{"compound": "single Pt adatom atop a coherently strained Cu monolayer on Pt(111)", "method": "r²SCAN+rVV10", "remark": "the program warned about an electronic state; the added element's arrangement is assumed", "d_min(adatom–Cu) at the lowest-energy adsorption site [Å]": 2.40, "perpendicular height over the clean surface's highest atom, in the most favorable site [Å]": 1.60, "Bader charge in the most favourable adsorption site [e]": -0.52, "size of the adatom's Hirshfeld spin moment at its lowest-energy binding site [μB]": 0.00}
{"compound": "isolated Ni adatom on Cu(111) under 1.5% biaxial compressive strain", "method": "r²SCAN+rVV10", "remark": "functionals disagree on its spin", "nearest Cu neighbor distance in the transition-state geometry of the most favorable hop [Å]": 2.29, "transition-state height above the clean surface's topmost atom, for the lowest-barrier hop [Å]": 1.80, "Bader charge at the saddle point of the lowest-barrier hop [e]": 0.12, "adatom spin moment magnitude (Hirshfeld) at the lowest-barrier hopping saddle point [μB]": 1.07}
{"compound": "isolated Co adatom on one Cu layer pseudomorphic with Ir(111)", "method": "r²SCAN+rVV10", "remark": "the added element's arrangement is assumed", "d_min(adatom–Cu) at the lowest-energy adsorption site [Å]": 2.35, "perpendicular height over the clean surface's highest atom, in the most favorable site [Å]": 1.66, "Bader charge in the most favourable adsorption site [e]": 0.17, "size of the adatom's Hirshfeld spin moment at its lowest-energy binding site [μB]": 2.13, "hcp-hollow energy minus fcc-hollow energy [eV]": 0.027}